DFT results

## Ni₂Si in P-62m
PBEsol results
remark: doubtful: the average over energy may be far from the value at the Fermi level itself, and can even change the other way
density of states within about 0.4 eV of the Fermi level: 0.440 states/eV per atom

## BaN₃Cl in P2₁/m, C_N (3-fold site), 1/18 substitution
HSE06 results
computed widest gap near the Fermi level: 2.673 eV
computed gap between filled and empty levels: 1.971 eV
net spin moment of the cell: 1 μB
largest spin moment on one atom: 0.289 μB

## Sb₂AsS₂ in C2/m
HISS results
computed widest gap near the Fermi level: 0.841 eV
computed gap between filled and empty levels: 0.841 eV

## Ta₂MnFe in Fm-3m
PBEsol results
bulk modulus: 250 GPa

## Ge₉C in Cm, neutral V_Ge (site 4 of 5), 30-site supercell, μ_Ge at the Ge-rich limit
PET-OMat-S (machine-learned potential) results
formation energy: 2.01 eV

## Co3Pt4Ni2, (100) film, about 8 Å thick (on the ordered crystal's own axes)
PBEsol results
work function: 4.83 eV

## Sn3GeSi2 in Cm, (010) surface, 8.5 Å film, hydrogen-capped
PET-OMat-S (machine-learned potential) results
surface energy relative to the bulk and H2 molecules: 0.195 J/m²

## Ru₂Al₃ in I4/mmm, W_Ru, 1/10 substitution
HSE06 results
substitution energy: 2.79 eV

## (110) MgTi₄Rh₅ surface in P4/mmm, t_film = 6.6 Å
r²SCAN results
computed band gap: 0.00 eV

## (11-20) Ga₃NPSb surface in P3m1, t_film = 7.5 Å
LDA results
ionization energy: 5.02 eV

## Pd2CuAl in I4/mmm, (100) surface, 10.0 Å film
HSE06 results
work function: 4.46 eV

## (0001) MgIn₆Sn₂ surface in P-3m1, t_film = 9.9 Å
r²SCAN results
work function: 3.81 eV

## In₄Ga₃Sb₇ in Cm
SOGGA results
computed gap between filled and empty levels: 0.000 eV

## Ca₂N, slab cut parallel to the (11-20) plane, ~7 Å thick, outermost Ca replaced by Ba
rev-vdW-DF2 results
density of states within about 0.2 eV of the Fermi level: 0.436 states/eV per atom

## BaCaSnAs₂ in Cmc2₁
MACE-MPA-0 (machine-learned potential) results
formation energy: -0.87 eV/atom

## MgSc₂Pd₄Sn in R-3m
WC results
density of states within about 0.2 eV of the Fermi level: 0.405 states/eV per atom